First-principles data

PBEsol gives Zr2Ge in I4/mcm a density of states within about 0.2 eV of the Fermi energy of 0.502 states/eV per atom, a Voigt–Reuss–Hill shear modulus of 90.03 GPa, a VRH Young's modulus of 219.3 GPa, an elastic stiffness constant C11 of 230.4 GPa, an elastic stiffness constant C12 of 73.12 GPa and an elastic stiffness constant C13 of 79.27 GPa.
PBEsol gives Ca2AuZn3 in R-3m a density of states within about 0.2 eV of the Fermi energy of 0.526 states/eV per atom, a Voigt–Reuss–Hill shear modulus of 31.68 GPa, a VRH Young's modulus of 81.85 GPa, an elastic stiffness constant C11 of 107.8 GPa, an elastic stiffness constant C12 of 43.63 GPa and an elastic stiffness constant C13 of 43.96 GPa.
HSE06 predicts that Ba2CaNbSe6 in C2/m has a density of states within about 0.2 eV of the Fermi energy of 0.268 states/eV per atom.
PBEsol gives Ta3Ru in Pm-3n (constrained to the Mo3Ru lattice) a density of states within about 0.2 eV of the Fermi energy of 0.590 states/eV per atom.
HSE06 gives Sc6Al2CN in Fm-3m (+2.4% uniaxial strain along [111]) a density of states within about 0.2 eV of the Fermi energy of 0.266 states/eV per atom.
rev-vdW-DF2 predicts that γ′-TaCo3 (-0.75% (001) biaxial strain) has a density of states within about 0.2 eV of the Fermi energy of 0.909 states/eV per atom, a ⟨v_F⟩ of 2.637 10⁵ m/s, a strain-induced change in total energy of 1.684 meV atom⁻¹ and a direction-averaged in-plane stress σ_ip (positive for tension) of -3.140 GPa.
MS-PBEl predicts that LaOs2Al2B in P4/mmm has a density of states within about 0.2 eV of the Fermi energy of 0.337 states/eV per atom.
r2SCAN gives CaCdSi in P4/nmm a density of states within about 0.2 eV of the Fermi energy of 0.178 states/eV per atom, a direction-averaged Drude plasma frequency of 1.754 eV, an in-plane Drude plasma frequency of 1.978 eV, a free-carrier plasma energy in the c direction of 1.183 eV, a ⟨ρλ⟩ (orientational average) of 65.75 10⁻¹⁶ Ω m² and a resistivity–mean free path product in the basal plane of 56.24 10⁻¹⁶ Ω m².
optB88-vdW predicts that Ru5Ni in P4/mmm has a density of states within about 0.2 eV of the Fermi energy of 1.266 states/eV per atom.
r²SCAN+D3(BJ) predicts that HRhTe2 in Pmn21 has a density of states within about 0.2 eV of the Fermi energy of 0.245 states/eV per atom.
HISS gives Cd4SnS3Se2 in Imm2 a density of states within about 0.2 eV of the Fermi energy of 0.056 states/eV per atom.
LDA (VWN) gives BaMgAlSn2 in I-4m2 a density of states within about 0.2 eV of the Fermi energy of 0.410 states/eV per atom.
HSE06 gives LaYSb2B2N2 in P4mm a density of states within about 0.2 eV of the Fermi energy of 0.231 states/eV per atom.
r²SCAN+SOC gives Pb2GeSn in P3m1 (-2.4% biaxial strain in the (0001) plane, other dimensions held) a density of states within about 0.2 eV of the Fermi energy of 0.150 states/eV per atom.
HSE06 predicts that Ta4Nb3Ti in P4/mmm has a density of states within about 0.2 eV of the Fermi energy of 1.310 states/eV per atom.
HSE06 gives PtAu in P4/nmm a density of states within about 0.2 eV of the Fermi energy of 0.530 states/eV per atom and a ⟨v_F⟩ of 6.755 10⁵ m/s.
PBEsol predicts that BaCoO2 in Cmcm has a density of states within about 0.2 eV of the Fermi energy of 0.572 states/eV per atom, a near-E_F spin polarization of -79.17 %, a Voigt–Reuss–Hill shear modulus of 41.16 GPa, a VRH Young's modulus of 108.1 GPa, a maximum local spin moment of 0.848 μB and a Poisson's ratio (Voigt–Reuss–Hill average) of 0.314.
LDA predicts that Ge2TeSe4S2 in C2 (-3% uniaxial strain parallel to [010]) has a density of states within about 0.2 eV of the Fermi energy of 0.199 states/eV per atom, a strain-induced change in total energy of 4.974 meV atom⁻¹ and a uniaxial stress σ (positive in tension) of -2.486 GPa.
r²SCAN+D3(BJ) predicts that rock-salt niobium carbide (+2% (110) biaxial strain) has a density of states within about 0.2 eV of the Fermi energy of 0.361 states/eV per atom, a ⟨v_F⟩ of 8.210 10⁵ m/s, a direction-averaged Drude plasma frequency of 7.545 eV, a ⟨ρλ⟩ (orientational average) of 7.255 10⁻¹⁶ Ω m² and a direction-averaged in-plane stress σ_ip (positive for tension) of 12.01 GPa.
WC predicts that TiMoCN in I-4m2 has a density of states within about 0.2 eV of the Fermi energy of 0.577 states/eV per atom.
WC predicts that Ga3NPSb in P3m1 (remark: doubtful) has a density of states within about 0.2 eV of the Fermi energy of 0.208 states/eV per atom.
TM gives Ta2C (tantalum hemicarbide) in P-31m a density of states within about 0.2 eV of the Fermi energy of 0.358 states/eV per atom.
r2SCAN predicts that VNb2 in I4/mmm (constrained to the VMo2 lattice) has a density of states within about 0.2 eV of the Fermi energy of 1.324 states/eV per atom and a ⟨v_F⟩ of 4.572 10⁵ m/s.
HSE06 gives CuGeTe in Pmn21 (constrained to the PdGeTe lattice) a density of states within about 0.2 eV of the Fermi energy of 0.402 states/eV per atom.
r2SCAN gives L21 ZrRu2Sn a density of states within about 0.2 eV of the Fermi energy of 0.086 states/eV per atom.
r²SCAN+SOC gives NbLiCu4 in F-43m a density of states within about 0.2 eV of the Fermi energy of 0.651 states/eV per atom.
HSE06 gives Rb3AgTe in P63/m (constrained to the Cs3AgTe lattice) (remark: doubtful) a density of states within about 0.2 eV of the Fermi energy of 0.395 states/eV per atom.
HSE06 gives Ti2AlN in P63/mmc (+1% biaxial strain in the (0001) plane, other dimensions held) a density of states within about 0.2 eV of the Fermi energy of 0.360 states/eV per atom, a strain-induced change in total energy of 3.285 meV atom⁻¹ and a direction-averaged in-plane stress σ_ip (positive for tension) of 4.041 GPa.
TPSS gives TiN in F-43m a density of states within about 0.2 eV of the Fermi energy of 0.428 states/eV per atom, a ⟨v_F⟩ of 5.102 10⁵ m/s and a ΔE relative to the B1 phase of 387.0 meV atom⁻¹.
PBEsol+SOC predicts that CaCuMnGe2 in I-4m2 has a density of states within about 0.2 eV of the Fermi energy of 0.529 states/eV per atom, a maximum local spin moment of 3.246 μB and a magnitude of the largest atomic orbital magnetic moment of 0.013 μB.
r2SCAN predicts that Y3Ru2Ni in P4/mmm (-1% (110) biaxial strain) (remark: doubtful) has a density of states within about 0.2 eV of the Fermi energy of 0.406 states/eV per atom.
LDA predicts that SnGe5C2 in Cmm2 has a density of states within about 0.2 eV of the Fermi energy of 0.121 states/eV per atom.